Q: What does rVV10 give for CuAl (C2/m, #12)?
A: The DOS near EF (about ±0.2 eV) is 0.334 states/eV per atom.

Q: What does RPBE give for a Sb-for-Si substitution (site 2 of 2) in GeSi5N8 (I-4, #82) (on 1 of 10 sublattice sites) (remark: doubtful: it includes the strain energy of another functional's geometry)?
A: The energy of substitution is 5.75 eV.

Q: What does r2SCAN give for Zn5S4Te (I-4m2)?
A: The harmonic mean of the directional hole effective masses is 0.477 m0.

Q: What does PET-OMat-S (machine-learned potential) give for B2 FeCo?
A: The E_form is -0.06 eV/atom.

Q: What does r2SCAN give for a Pd-for-Ru substitution in PtRu2 (Immm, #71) (on 1 of 18 sublattice sites)?
A: The DOS near EF (about ±0.4 eV) is 0.883 states/eV per atom.

Task: estimate the LDA result for Al2ZnP2I2 (Fmm2, #42).
Answer: harmonic mean of the directional hole effective masses 0.621 m0

Q: What does PBE give for a Ta2AsP(010) slab (Imm2, #44) (3.4 Å thin film)?
A: The E_vac − E_VBM is 4.81 eV.

Task: estimate the rev-vdW-DF2 result for a neutral vacant S site in a sheet of TaS2 (supercell of 36 atoms, under tantalum-rich conditions) (remark: doubtful: it includes the strain energy of another functional's geometry).
Answer: defect formation energy 0.69 eV

Task: estimate the PBEsol result for a neutral vacant W site in a sheet of WS2 (supercell size: 36 atoms).
Answer: electron affinity (EA) 5.45 eV

Task: estimate the LAK result for AlMoGe (P3212, #153).
Answer: DOS near EF (about ±0.4 eV) 0.441 states/eV per atom

Task: estimate the PBE result for a WTiC(11-20) slab (P3m1, #156) (4.5 Å thin film).
Answer: DOS near EF (about ±0.2 eV) 0.784 states/eV per atom

Q: What does HSE06 give for BiAl3AsSb (P3m1, #156)?
A: The calculated largest spacing between adjacent energy levels near the Fermi level is 0.542 eV and the calculated electronic gap between occupied and empty levels is 0.542 eV.

Task: estimate the r2SCAN result for the (001) surface of Ti4VN5 (Immm) (22.2 Å film).
Answer: calculated VBM–CBM gap 0.00 eV

Task: estimate the PBEsol result for a neutral vacant Al site in AlTi (P-6m2, #187) (supercell size: 36 atoms).
Answer: DOS near EF (about ±0.4 eV) 1.099 states/eV per atom

Q: What does PBE give for an AgGdS2(11-20) slab (R3m, #160) (8.8 Å thin film)?
A: The magnetization M is 1.75 Bohr magnetons per atom.

Q: What does PBEsol give for the (010) surface of Ge5S2Te3 (Cm) (6.0 Å film)?
A: The calculated Eg^dir is 0.559 eV.

Q: What does PBE give for a SnPb(110) slab (Pmma, #51) (11.8 Å thin film) (remark: doubtful: it includes the strain energy of another functional's geometry)?
A: The surface energy γ is 0.07 J m⁻².

Q: What does r2SCAN give for Mo5W2 (C2/m, #12)?
A: The DOS near EF (about ±0.4 eV) is 0.531 states/eV per atom.

Q: What does PBE give for NiCu2 (I4/mmm) (remark: doubtful)?
A: The DOS near EF (about ±0.4 eV) is 0.763 states/eV per atom.

Task: estimate the rSCAN result for TaCu3Se2S2 (Cmm2, #35).
Answer: calculated VBM–CBM gap 1.86 eV

Q: What does optB86b-vdW give for the (10-10) surface of wurtzite AlN (P63mc) (10.8 Å film) (remark: doubtful: it includes the strain energy of another functional's geometry)?
A: The surface energy γ is 2.52 J m⁻².

Task: estimate the PBEsol result for a Co2Si-type Ni2Ge(100) slab (10.3 Å thin film).
Answer: DOS near EF (about ±0.2 eV) 0.629 states/eV per atom

Q: What does PBEsol give for a Ti2HfN3(10-10) slab (P-3m1, #164) (10.7 Å thin film)?
A: The DOS near EF (about ±0.2 eV) is 0.466 states/eV per atom.

Task: estimate the r2SCAN result for PtPd2Fe (Fmmm, #69) (remark: doubtful: it includes the strain energy of another functional's geometry).
Answer: E_form -0.20 eV/atom

Q: What does PBEsol give for a Ta-for-Mo substitution in MoWO6 (P4cc, #103) (on 1 of 4 sublattice sites) (remark: doubtful)?
A: The relative change in volume per atom is 4.733 %.

Task: estimate the PBEsol result for a NiPdSi(10-10) slab (P-62m, #189) (21.3 Å thin film).
Answer: work function 4.66 eV

Q: What does LDA give for a HgCd5S6(010) slab (Cm, #8) (12.6 Å thin film)?
A: The electron affinity (EA) is 4.64 eV.

Q: What does PBE give for the (100) surface of Zr3Ga2 (P4/mbm) (7.4 Å film)?
A: The average nearest-neighbor distance is 2.749 Å, the slab thickness between the outermost nuclei is 5.864 Å and the minimum nearest-neighbour distance is 2.649 Å.

Task: estimate the HSE06@PBE result for an In5AlN6(10-10) slab (P31m, #157) (10.5 Å thin film).
Answer: electron affinity (EA) 4.69 eV

Task: estimate the PBE result for a beta-Sn3N4(0001) slab (P63/m, #176) (3.4 Å thin film).
Answer: calculated VBM–CBM gap 1.24 eV
Measurements on bulk Sn3N4 (γ, spinel, Fd-3m) find a band gap of 1.55 eV.

Task: estimate the PBEsol result for In4AsP3 (P-43m, #215).
Answer: calculated VBM–CBM gap 0.31 eV

Task: estimate the PBE result for a (010)-cut slab of Sn2CuAu (thickness ≈ 11 Å, indexed as {0001} in the underlying hexagonal cell, Pb substituted for the outermost Sn).
Answer: work function 4.09 eV